First-principles data

am-InGaZnO4, 13 non-hydroxyl O atoms (those within 4 Å of the defect) at interstitial H (charge -1; as a hydroxyl; nearest metals Ga at 2.5 Å, Ga at 2.7 Å, In at 2.8 Å, Ga at 3.2 Å and Zn at 3.2 Å)
functional: DFT-r2SCAN
remark: not checked against measurements; a learned potential made the glass; it may ionize in a larger cell; metals trap two of the electrons, and in HSE06 such forms are almost never as stable as charge +1; includes a lasting rearrangement of the glass; without the cell's charged background, about 0.2 eV higher per unit of positive charge
mean initial-state chemical shift in O 1s binding energy with respect to the same sites in the defect-free host: 0.05 eV